amorphous oxide with a metal composition of In:Ga:Zn = 2:1:2, O atom (bonded to 1 In, 1 Ga and 1 Zn; 2.98 Å from the defect) at interstitial H (charge -1; as a hydroxyl; nearest metals In at 2.6 Å, In at 2.7 Å, Ga at 2.7 Å, In at 2.8 Å and In at 3.0 Å) by HSE06 on r²SCAN geometries (remark: such values missed their lab check; a learned potential made the glass; it may ionize in a larger cell; metals trap two of the electrons, and in HSE06 such forms are almost never as stable as charge +1; includes a lasting rearrangement of the glass; the sign means little, as η is near 1) -> quadrupole coupling C_Q of ¹⁷O 3.24 MHz
near-interfacial V_O defect with one N atom added, a-HfO2 on a-In2O3, 5.4 Å into the a-HfO2 from interface 1 by HISS (remark: one site in one model; a nearby site is lower; a lower state of another sort isn't counted; a lower structure may be missing; the passivant doesn't stay bonded at the defect; includes a wider rearrangement of the stack; an unsure charge correction; not checked against measurements) -> passivation reaction energy (negative if exothermic) exchanging atoms with N2 molecules (Fermi level at mid-gap of amorphous In2O3) -0.20 eV, passivation reaction energy (negative if exothermic) from NH3, releasing 3/2 H2 (Fermi level at mid-gap of amorphous In2O3) 1.02 eV
hydroxylated monoclinic HfO2(-111), with 2.3 terminal OH, 2.3 bridging OH and 2.3 H2O per nm², O atom (in C4H10AlO; bonded to C and Al, and to Hf of the surface) of the adsorbed product of the step O-H* + AlMe2(OiPr) → O-AlMe(OiPr)* + CH4, coverage 0.76 per nm² by r²SCAN+rVV10 (remark: the product may have lower forms) -> bond length O-C 1.44 Å, bond length O-Al 1.80 Å, bond length O-Hf (to the surface) 2.29 Å, height above the adsorbate-free surface's top heavy atom 0.3 Å
α-cristobalite SiO2(101) with 4.9 single silanols per nm², then modified (OH replaced by Cl: 1.2 per nm²), recoil ejection of Si from the surface, Si atom 2.77 Å below the topmost atom, with 4 Si-O bonds to the surface, 30.48 eV recoil along the outward surface normal, 1.63 nm² cell, 0 K, single trajectory by r²SCAN molecular dynamics -> rise of the Si (at 35.39 fs) 3.58 Å, rise of the Si (at 42.57 fs) 4.01 Å, rise of the Si (at 53.07 fs) 4.56 Å, rise of the Si (at 63.57 fs) 5.04 Å, rise of the Si (at 75.57 fs) 5.55 Å
α-quartz GeO2 (P3121, No. 152), F–F complex (F(O)–F(O)), charge -1, spin 1/2, about C1 symmetry, nucleus: O with 2 Ge at 1.72 to 1.82 Å, 4.06 Å from the atom with the most spin by r²SCAN on HSE06 geometries (remark: this charge is never the stable one; in a test radical the isotropic part was over 25% off the all-electron value) -> isotropic ¹⁷O hyperfine coupling a -49.8 MHz, axial ¹⁷O hyperfine coupling b (A∥ = a + 2b) -12.1 MHz
amorphous Ga-Zn mixed oxide with a molar Ga-to-Zn ratio of 1:2, Ga atom (neighbours O at 1.84, 1.86 and 1.87 Å; H at 1.66 Å; nearest metal Zn at 2.71 Å; 1.66 Å from the defect) at an O vacancy holding one H (charge +1; as H on metal; the missing O was bonded to 1 Ga and 2 Zn; nearest metals Ga at 1.7 Å, Zn at 1.9 Å, Zn at 3.3 Å, Zn at 3.3 Å and Ga at 3.3 Å) by HSE06 ΔSCF on r²SCAN geometries (remark: not checked against measurements; a learned potential made the glass; without the cell's charged background, about 0.2 eV higher per unit of positive charge) -> core-level Ga 2p binding-energy shift (relative to its element's mean in the defect-free film) 0.70 eV
clean c-TaN(100) with a distorted structure, intact adsorbed B2H6, adsorption density 0.65 nm⁻² by r²SCAN on r²SCAN+rVV10 geometries (remark: the thin slab distorts; the surface is metastable, as it has a lower form; at best metastable, as a reacted form is lower) -> work function with the adsorbate 3.17 eV
amorphous Ti35Al15N50 with one Ti atom replaced by Sn, averaged over sites by RPBE on r²SCAN geometries (remark: not checked against measurements; a learned potential made the glass; some hops don't start from their lowest state; some hops differ from the host atom's; only 1 site gave a value; sites were chosen for an easy hop of the host's atom) -> binding energy to a neighbouring Ti vacancy (positive if they attract) 0.79 eV, activation energy of the vacancy hop relative to Ti's own (barrier difference less binding) -0.66 eV
wurtzite Al0.67Sc0.33N(0001) thin-film capacitor with its top and bottom Mo(110) electrodes shorted together, 8 cation planes thick, ordered alloy with zigzag chains of the rarer cation, bcc Mo strained to fit the film, single domain, with Mg in place of all the outermost cations at its top interface, polarized toward the top interface by r²SCAN+rVV10 (remark: not checked against measurements; an interface reacted) -> shift of the top interface's electron barrier from the stoichiometric interface's -0.42 eV
Langmuir–Hinshelwood step NH* + O* → OH* + N* on Hf/N-terminated HfN(100) by RPBE//rev-vdW-DF2 -> activation barrier from the separately adsorbed reactants 1.31 eV
bare (10-10) surface of GaN, band of the antisymmetric Ga-N stretch of N bonded to three Ga and Hf (mixed with the symmetric Hf-N stretch of N bonded to three Ga and Hf; the highest in wavenumber of 3 such; one mode per cell) at the reacting site after the step Hf(NMe2)4 → Hf(NMe2)3* + NMe2*, 1.0 nm² per periodic cell by r²SCAN+rVV10 (remark: the product may have lower forms) -> harmonic wavenumber 742 cm-1, harmonic wavenumber with D in place of H 741 cm-1
gas-phase ion-pair formation e⁻ + Hf(NMe2)3(SMe) → Hf(NMe2)3⁺ + SMe⁻ + e⁻ by ωB97M-V//ωB97X-D3(BJ) (remark: not checked against measurements) -> thermochemical threshold energy at 0 K 7.58 eV